First-principles data

Compound  Space group  System  Theory  Remark  Result
4H-SiC  -  potassium interstitial defect, in the growth that favours it most, with chemical potentials relative to the elements of 0 eV for K  r2SCAN with HSE06 band edges  a lower state may be missing; not checked against measurements  defect formation energy at the valence band maximum (q = +1) 10.60 eV; formation energy with the Fermi level at midgap 12.17 eV
CuAu-ordered GaAlAs2  P-4m2  Si on Ga's site, an ordered alloy, in the growth that favours it most, with chemical potentials relative to the elements of 0 eV for Si and -0.66 eV for Ga  r2SCAN with HSE06 band edges  not checked against measurements  defect formation energy at the valence band maximum (q = +1) -0.54 eV; defect formation energy at the valence band maximum (q = -1) 3.28 eV; formation energy with the Fermi level at midgap 0.38 eV
rutile MgF2  -  carbon interstitial defect, in the growth that favours it most, with chemical potentials relative to the elements of 0 eV for C  r2SCAN with HSE06 band edges  a lower state may be missing; the guest may have taken a host atom's site; an unsure finite-size correction; not checked against measurements  defect formation energy at the valence band maximum (q = -3) 33.37 eV
InAl7N8  Cm  Fe on Al's site, an ordered alloy, on the 2a site with 4 N neighbours at a mean 1.91 Å, with chemical potentials relative to the elements of -0.05 eV for Fe and -3.06 eV for Al  r2SCAN with HSE06 band edges  not checked against measurements  defect formation energy at the valence band maximum (q = +2) -0.52 eV; defect formation energy at the valence band maximum (q = +1) -0.42 eV; defect formation energy at the valence band maximum (q = 0) 0.42 eV; defect formation energy at the valence band maximum (q = -1) 3.75 eV; defect formation energy at the valence band maximum (q = -2) 9.00 eV; formation energy with the Fermi level at midgap 0.42 eV
YAl3N4  Cm  nickel replacing aluminum, an ordered alloy, on the 2a site with 4 N neighbours at a mean 1.96 Å, in the growth that favours it most, with chemical potentials relative to the elements of 0 eV for Ni and -2.23 eV for Al  r2SCAN with HSE06 band edges  the host itself is unstable; the chemical potentials are unsure; an unsure finite-size correction; not checked against measurements  defect formation energy at the valence band maximum (q = +5) 0.94 eV; defect formation energy at the valence band maximum (q = +4) 0.13 eV; defect formation energy at the valence band maximum (q = -3) 10.67 eV
B-Nb2O5  C2/c  interstitial Ta, in the growth that favours it most, with chemical potentials relative to the elements of -2.84 eV for Ta  r2SCAN with HSE06 band edges  not converged with the cell's size; a lower state may be missing; the guest may have taken a host atom's site; not checked against measurements  defect formation energy at the valence band maximum (q = +1) -2.11 eV
zircon-type HfSiO4  -  zinc interstitial defect, in the growth that favours it most, with chemical potentials relative to the elements of 0 eV for Zn  r2SCAN with HSE06 band edges  a lower state may be missing; not checked against measurements  defect formation energy at the valence band maximum (q = +2) -3.98 eV; defect formation energy at the valence band maximum (q = +1) 1.48 eV; defect formation energy at the valence band maximum (q = 0) 6.22 eV; defect formation energy at the valence band maximum (q = -1) 12.63 eV; defect formation energy at the valence band maximum (q = -2) 18.14 eV; formation energy with the Fermi level at midgap 3.27 eV
GaSb  -  nitrogen replacing antimony, with the pure elements as reservoirs  HSE06  an unsure finite-size correction; not checked against measurements  defect formation energy at the valence band maximum (q = -1) 2.77 eV
alpha-quartz GeO2  P3121  interstitial F, in the growth that favours it most, with chemical potentials relative to the elements of -2.43 eV for F  r2SCAN with HSE06 band edges  a lower state may be missing; not checked against measurements  defect formation energy at the valence band maximum (q = +1) 1.14 eV; defect formation energy at the valence band maximum (q = 0) 2.79 eV; defect formation energy at the valence band maximum (q = -1) 5.04 eV; formation energy with the Fermi level at midgap 2.30 eV
ordered PbZr0.5Ti0.5O3  R3m  tungsten interstitial defect, in the growth that favours it most, with chemical potentials relative to the elements of -2.56 eV for W  r2SCAN with HSE06 band edges  a lower state may be missing; not checked against measurements  defect formation energy at the valence band maximum (q = -1) 10.64 eV; defect formation energy at the valence band maximum (q = -2) 14.06 eV
hexagonal La2O3  P-3m1  molybdenum replacing lanthanum, in the growth that favours it most, with chemical potentials relative to the elements of 0 eV for Mo and -3.86 eV for La  r2SCAN with HSE06 band edges  not checked against measurements  defect formation energy at the valence band maximum (q = -3) 15.77 eV; formation energy with the Fermi level at midgap 0.98 eV
ordered In0.75Al0.25As  P-43m  phosphorus replacing arsenic, an ordered alloy, in the growth that favours it most, with chemical potentials relative to the elements of -0.24 eV for P and 0 eV for As  r2SCAN+rVV10 with HSE06 band edges  not checked against measurements  defect formation energy at the valence band maximum (q = 0) 0.23 eV; formation energy with the Fermi level at midgap 0.23 eV
GeSi3  P-4m2  Ru on Ge's site, an ordered alloy, in the growth that favours it most, with chemical potentials relative to the elements of -1.7 eV for Ru and 0 eV for Ge  r2SCAN with HSE06 band edges  not checked against measurements  defect formation energy at the valence band maximum (q = 0) 2.53 eV; defect formation energy at the valence band maximum (q = -1) 3.61 eV; defect formation energy at the valence band maximum (q = -2) 5.00 eV; formation energy with the Fermi level at midgap 2.53 eV
α-Si3N4  P31c  Re on Si's site, on the 6c site with 4 N neighbours at a mean 1.74 Å, in the growth that favours it most, with chemical potentials relative to the elements of 0 eV for Re and -1.6 eV for Si  r2SCAN with HSE06 band edges  not checked against measurements  defect formation energy at the valence band maximum (q = +2) 0.90 eV; defect formation energy at the valence band maximum (q = +1) 1.63 eV; defect formation energy at the valence band maximum (q = 0) 4.25 eV; defect formation energy at the valence band maximum (q = -1) 7.96 eV; defect formation energy at the valence band maximum (q = -2) 13.62 eV; formation energy with the Fermi level at midgap 4.25 eV
h-BN  P63/mmc  palladium replacing boron, in the growth that favours it most, with chemical potentials relative to the elements of 0 eV for Pd and -1.77 eV for B  r2SCAN+rVV10 with HSE06 band edges  not converged with the cell's size; the defect may not keep this charge in a larger cell; an unsure finite-size correction; not checked against measurements  defect formation energy at the valence band maximum (q = +2) 6.23 eV
zinc-blende BP  F-43m  Cr on B's site, in the growth that favours it most, with chemical potentials relative to the elements of -0.47 eV for Cr and -0.37 eV for B  r2SCAN with HSE06 band edges  not checked against measurements  defect formation energy at the valence band maximum (q = +2) 3.62 eV; defect formation energy at the valence band maximum (q = +1) 2.88 eV; defect formation energy at the valence band maximum (q = 0) 3.90 eV; defect formation energy at the valence band maximum (q = -1) 5.65 eV; defect formation energy at the valence band maximum (q = -2) 8.31 eV; formation energy with the Fermi level at midgap 3.86 eV
normal spinel MgAl2O4  -  iron replacing aluminum, in the growth that favours it most, with chemical potentials relative to the elements of -0.04 eV for Fe and -4.13 eV for Al  r2SCAN with HSE06 band edges  not checked against measurements  defect formation energy at the valence band maximum (q = +2) -2.73 eV; defect formation energy at the valence band maximum (q = +1) -1.74 eV; defect formation energy at the valence band maximum (q = 0) 0.43 eV; defect formation energy at the valence band maximum (q = -1) 5.05 eV; defect formation energy at the valence band maximum (q = -2) 12.32 eV; formation energy with the Fermi level at midgap 0.43 eV
anatase (TiO2)  -  boron interstitial defect, in the growth that favours it most, with chemical potentials relative to the elements of -0.57 eV for B  r2SCAN with HSE06 band edges  a lower state may be missing; not checked against measurements  defect formation energy at the valence band maximum (q = +3) -9.78 eV; formation energy with the Fermi level at midgap -4.34 eV
zinc-blende AlAs  F-43m  Ge on As's site, in the growth that favours it most, with chemical potentials relative to the elements of 0 eV for Ge and -1.25 eV for As  r2SCAN with HSE06 band edges  the defect may not keep this charge in a larger cell; not checked against measurements  defect formation energy at the valence band maximum (q = +2) 1.23 eV
cuprite Cu2O  -  aluminum replacing copper, in the growth that favours it most, with chemical potentials relative to the elements of -6.01 eV for Al and 0 eV for Cu  r2SCAN with HSE06 band edges  not checked against measurements  defect formation energy at the valence band maximum (q = +2) 3.57 eV; defect formation energy at the valence band maximum (q = +1) 4.06 eV; defect formation energy at the valence band maximum (q = 0) 5.27 eV; formation energy with the Fermi level at midgap 5.08 eV
2H-WSe2  -  manganese interstitial defect, in the growth that favours it most, with chemical potentials relative to the elements of -1.07 eV for Mn  r2SCAN+rVV10 with HSE06 band edges  a lower state may be missing; the defect may not keep this charge in a larger cell; not checked against measurements  defect formation energy at the valence band maximum (q = -2) 6.84 eV
ordered Sc0.125Al0.875N  Cm  boron replacing aluminum, an ordered alloy, on the 4b site with 4 N neighbours at a mean 1.89 Å, in the growth that favours it most, with chemical potentials relative to the elements of -1.72 eV for B and -2.23 eV for Al  r2SCAN with HSE06 band edges  the host itself is unstable; the chemical potentials are unsure; not checked against measurements  defect formation energy at the valence band maximum (q = 0) 2.12 eV; defect formation energy at the valence band maximum (q = -1) 7.40 eV; defect formation energy at the valence band maximum (q = -2) 13.30 eV; formation energy with the Fermi level at midgap 2.12 eV
alpha-quartz SiO2  P3221  palladium interstitial defect, in the growth that favours it most, with chemical potentials relative to the elements of 0 eV for Pd  r2SCAN with HSE06 band edges  a lower state may be missing; an unsure finite-size correction; not checked against measurements  defect formation energy at the valence band maximum (q = +3) -1.09 eV; defect formation energy at the valence band maximum (q = +2) -1.59 eV
diamond (C)  -  magnesium interstitial defect, in the growth that favours it most, with chemical potentials relative to the elements of -0.03 eV for Mg  r2SCAN with HSE06 band edges  a lower state may be missing; not checked against measurements  defect formation energy at the valence band maximum (q = +1) 14.96 eV; defect formation energy at the valence band maximum (q = 0) 18.06 eV; formation energy with the Fermi level at midgap 17.61 eV